Computed values

Q: What does rev-vdW-DF2 give for a parallel bilayer of InSe in AbbA AbbA stacking (strain: -1% biaxial, stacking order: bottom → top, anions: uppercase) (remark: not checked against measurements; sensitive to the choice of valence shells)?
A: The energy relative to AbbA BccB stacking is 84.89 meV per unit cell and the interlayer spacing between the facing atomic planes is 3.774 Å.